Within r2SCAN, hexagonal Ni2Ga (10-13) (No. 194) (spin-restricted) is found to have a surface energy γ of 1.9 J m⁻².
YCo2GaC (Cmcm) was studied in r²SCAN+DMFT at 600 K with a fixed double counting, paramagnetic, where its charge gap of the paramagnetic DMFT solution equals 0.0 eV, its mass enhancement m*/m from DFT+DMFT equals 1.25, its γ_DMFT per f.u. equals 9.8 mJ/(mol K²), its maximum DMFT instantaneous local moment √⟨m_z²⟩ equals 1.42 Bohr magnetons and its maximum persistent local magnetic moment along one axis in the paramagnetic state (DMFT) equals 0.12 Bohr magnetons.
MgAu2SnS4 (P-42m) was studied in AFQMC on cohesion (with the RPA's size correction), where its auxiliary-field QMC cohesive energy E_coh equals 3.48 eV per atom and its ratio of the correlation contribution to the total cohesive energy equals 47 %.
Sm3Lu (P63/mmc) was studied in r2SCAN, where its compression modulus equals 38 GPa.
monoclinic LiNi3AlO5 (010) (No. 8) was studied in r2SCAN, where its E_vac − E_VBM equals 4.8 eV.
monoclinic Th3Pd2Ge4 (No. 12) was studied in r2SCAN, where its volume equals 22 A^3/atom.
tetragonal Hf2MoIn (No. 123) was studied in PBEsol+DMFT at 600 K with a fixed double counting, paramagnetic, where its charge gap of the paramagnetic DMFT solution equals 0.0 eV, its mass enhancement m*/m from DFT+DMFT equals 1.04, its γ_DMFT per f.u. equals 5.6 mJ/(mol K²), its maximum DMFT instantaneous local moment √⟨m_z²⟩ equals 1.68 Bohr magnetons and its maximum persistent local magnetic moment along one axis in the paramagnetic state (DMFT) equals 0.08 Bohr magnetons.
Ce3OsSi (Fmmm) was studied in r2SCAN, where its heat of formation equals -0.4 eV per atom.
Within r²SCAN+DMFT at 600 K with a fixed double counting, tetragonal Fe2Al3 (No. 139) is found to have a proportion of states on the magnetic ions at the poorer edge of the DMFT band gap, defined as 0 if the gap is absent or set by a broad band of 0.00 %.
Within r2SCAN, melilite-type barium magnesium disilicate is found to have a magnetization M of 0.0 μB per atom.
Within r2SCAN, rhombohedral CdAlSbTe (No. 160) is found to have a heat of formation of -0.4 eV per atom.
The (021) surface of Sc3Ni3Ga (Cmcm) (no spin) was studied in r2SCAN, where its surface energy γ equals 1.5 J m⁻².